r2SCAN meta-GGA predicts that silver at an interstitial site (Ag_i) in SrGe4O9 (space group P321) (remark: may include the filling of a band) has an E_bind (single Ag interstitial) of -3.34 eV.